Computed values

1. Ba3SiSe5 (Pnma): r²SCAN+rVV10 formation energy -1.87 eV/atom
2. BaSr2Zn2 (#127): r²SCAN elastic constant (C11) 34.8 GPa, elastic constant (C12) 11.0 GPa, elastic constant (C13) 15.8 GPa, elastic constant (C33) 27.7 GPa, elastic constant (C44) 13.2 GPa, elastic constant (C66) 11.6 GPa
3. C12H22Cl2CoN2O12 (#2): r²SCAN+U+rVV10 formation energy -0.69 eV/atom
4. La2PdPtSi4 (#38): r²SCAN states at Fermi level with spin-orbit coupling 0.36 per eV per atom
5. Au5Cu2La5 (#12): r²SCAN field gradient Vzz (Cu) 6.87 ×10²¹ V/m², field gradient's asymmetry (Cu) 0.44, quadrupole coupling size (Cu) 36.6 MHz, highest NQR line (Cu) 18.8 MHz
6. CsMo2Na3O20U4 (#2): r²SCAN shifted to the HSE06 gap refractive index at long wavelengths 1.93, electronic permittivity 3.74, refractive index at 589 nm 1.99, birefringence at long wavelengths 0.044, birefringence at 589 nm 0.024, Abbe number 22
7. CsRbSSeSiTe (#12): r²SCAN+rVV10 electrons per atom (filled shells, Cs 5p) 6.0, band centre from the valence band top (filled shells, Cs 5p) -8.16 eV, electrons per atom (filled shells, Rb 4p) 6.0, band centre from the valence band top (filled shells, Rb 4p) -10.74 eV, electrons per atom (filled shells, Si 3p) 2.3, electrons per atom (filled shells, Te 5s) 1.8
8. Ba2O6ReY (#225): r²SCAN electrons per atom (filled shells, O 2p) 5.0, band centre from the Fermi level (filled shells, O 2p) -4.40 eV
9. AgCuO2 (#12): r²SCAN mean Bader basin volume (Ag) 16.1 Å³, mean Bader basin volume (Cu) 9.5 Å³, mean Bader basin volume (O) 11.2 Å³
10. Ca3Si5 (Fdd2): r²SCAN electrons per atom (filled shells, Si 3p) 3.4, band centre from the Fermi level (filled shells, Si 3p) -2.93 eV
11. CeK3Te8Y3 (#166): r²SCAN+rVV10 volume 37.1 Å³/atom
12. Ag2BaO2 (#141): r²SCAN shifted to the HSE06 gap refractive index at long wavelengths 2.25, electronic permittivity 5.05, refractive index at 589 nm 2.36, birefringence at long wavelengths 0.013, birefringence at 589 nm 0.003, Abbe number 14